Simulation summary

r²SCAN+rVV10 predicts that the removal of one surface atom as CuBr2(g) on Br/Cu(110) with 5.6 Br atoms nm⁻² adsorbed on the originally clean surface (0.72 nm² supercell) (remark: not checked against measurements; an upper bound) has a removal energy of the most easily removed site found, with surface species providing any ligands of 5.21 eV. r²SCAN+rVV10 predicts that the removal of one surface atom as SiBr(g) on initially bare Si0.5Ge0.5(100), with buckled dimers (p(2×2)), after adsorbing 1.6 Br per nm² (1.23 nm² supercell) (remark: not checked against measurements; an upper bound; one random arrangement of the alloy) has a removal energy of the most easily removed site found, with surface species providing any ligands of 5.07 eV. r²SCAN+rVV10 gives the removal of one surface atom as GaBr3(g) on initially clean amorphous InGaZnO4 with 1.7 O atoms per nm² each replaced by 2 Br (1.16 nm² supercell) (remark: not checked against measurements; an upper bound; one patch of a glass that a learned potential made) a removal energy of the most easily removed site found, with surface species providing any ligands of 5.30 eV. rev-vdW-DF2//r²SCAN+rVV10 predicts that the removal of one surface atom as SiI(g) on (2×1)-reconstructed Si(100) with one H on every dimer atom after H→I exchange of 5.1 per nm² (1.18 nm² supercell) (remark: not checked against measurements; an upper bound) has a removal energy of the most easily removed site found, with surface species providing any ligands of 5.64 eV.